Calculated properties

According to LDA, the Pb(V) defect in scheelite-type scandium vanadate (sublattice concentration 1/4) (remark: doubtful) has a net spin moment of the cell of 0.000 μB and a largest spin moment on one atom of 0.000 μB.

At the MS1 level, the Nb(V) defect in kagome-staircase nickel orthovanadate (sublattice concentration 1/4) shows a net spin moment of the cell of 12 μB and a largest spin moment on one atom of 1.661 μB.

According to N12, the Ti(In) defect in InAlSe3 (Cc, monoclinic) (sublattice concentration 1/6) has a net spin moment of the cell of 0.999 μB and a largest spin moment on one atom of 0.726 μB.

According to MVS, the B(S)^0 defect (site 2 of 4) in CaB2S4 (Cc, monoclinic) (periodic cell with 42 atoms) has a net spin moment of the cell of 1 μB and a largest spin moment on one atom of 0.308 μB.